Calculated properties

1. Zn2CuHf [Cmcm, #63]: r2SCAN volume 15.3 Å³/atom
2. VInBr4 [C2/m, #12]: r2SCAN+U+rVV10 volume 28.6 Å³/atom
3. CrGa2Al8 [C2/m]: r2SCAN volume 15.7 Å³/atom
4. Y4MgZn2Ga [R-3m]: r2SCAN volume 23.8 Å³/atom
5. AlRu4Hf3 [R-3m, #166]: r2SCAN volume 16.0 Å³/atom
6. Al2TaTi5 [Pbam, #55]: r2SCAN volume 16.6 Å³/atom
7. Pt2Ni [Pnma, #62]: r2SCAN volume 14.0 Å³/atom
8. GaIrRhTi [F-43m, #216]: r2SCAN volume 14.2 Å³/atom